DFT results

Compound & Symmetry & Theory & Result \\
\hline
radium lead selenide Ra$_3$PbSe$_4$ & Cmmm & r2SCAN+rVV10 & nearest neighbours (Pb–Se) 3.22 Å; nearest neighbours (Ra–Se) 3.32 Å \\
Pd8AgAl2 & Immm & DFT (r2SCAN) & nearest neighbours (Pd–Al) 2.55 Å; nearest neighbours (Pd–Pd) 2.66 Å; nearest neighbours (Pd–Ag) 2.72 Å \\
C$_{12}$H$_{13}$N$_3$ & P-1 & r2SCAN+rVV10 & nearest neighbours (C–H) 1.08 Å; nearest neighbours (C–N) 1.16 Å; nearest neighbours (C–C) 1.37 Å \\
Bi₂AlHf₆ & P6̄2m & DFT (r2SCAN) & nearest neighbours (Hf–Al) 2.69 Å; nearest neighbours (Hf–Bi) 2.97 Å \\
MnZn₂CsI₈ & R3̄ & r2SCAN+U+rVV10 & nearest neighbours (Zn–I) 2.58 Å; nearest neighbours (Mn–I) 2.89 Å; nearest neighbours (Cs–I) 4.10 Å \\
strontium palladium oxide SrPd$_2$O$_4$ & I4$_1$/a & DFT (r2SCAN) & nearest neighbours (Pd–O) 1.96 Å; nearest neighbours (Sr–O) 2.55 Å \\
Rb$_5$VO$_4$F$_2$ & Amm2 & DFT (r2SCAN) & nearest neighbours (V–O) 1.72 Å; nearest neighbours (Rb–F) 2.74 Å; nearest neighbours (Rb–O) 2.75 Å \\
Y-Rh-Zn-Ga compound YRh$_4$ZnGa$_2$ & P4/mmm & DFT (r2SCAN) & nearest neighbours (Rh–Ga) 2.61 Å; nearest neighbours (Rh–Zn) 2.61 Å; nearest neighbours (Y–Rh) 2.76 Å \\
Ba2Ag5In5 & Amm2 & DFT (r2SCAN) & nearest neighbours (Ag–In) 2.76 Å; nearest neighbours (Ag–Ag) 2.83 Å; nearest neighbours (Ba–Ag) 3.55 Å \\
Mg2Au9Zn & P4/mmm & DFT (r2SCAN) & nearest neighbours (Au–Au) 2.87 Å; nearest neighbours (Au–Zn) 2.87 Å; nearest neighbours (Mg–Au) 2.89 Å \\
C24H30Cl2N2O6 & P-1 & r2SCAN+rVV10 & nearest neighbours (H–N) 1.01 Å; nearest neighbours (H–O) 1.02 Å; nearest neighbours (C–H) 1.08 Å; nearest neighbours (C–O) 1.23 Å; nearest neighbours (C–C) 1.39 Å; nearest neighbours (C–Cl) 1.74 Å \\
AlPoBr & P2$_1$/c & r2SCAN+rVV10 & nearest neighbours (Al–Br) 2.30 Å; nearest neighbours (Al–Po) 2.74 Å \\
sodium mercury fluoride NaHg$_2$F$_5$ & Cmcm & DFT (r2SCAN) & nearest neighbours (Na–F) 2.22 Å; nearest neighbours (Hg–F) 2.25 Å \\
Li4Ce3ZrSe8 & R-3m & DFT (r2SCAN) & nearest neighbours (Zr–Se) 2.79 Å; nearest neighbours (Li–Se) 2.83 Å; nearest neighbours (Ce–Se) 2.95 Å \\
actinium copper thorium nitride AcCuTh$_2$N$_4$ & Cmcm & DFT (r2SCAN) & nearest neighbours (Cu–N) 2.01 Å; nearest neighbours (Th–N) 2.41 Å; nearest neighbours (Ac–N) 2.62 Å \\
SrGaSn2 & C2/c & DFT (r2SCAN) & nearest neighbours (Ga–Sn) 2.74 Å; nearest neighbours (Sr–Ga) 3.39 Å \\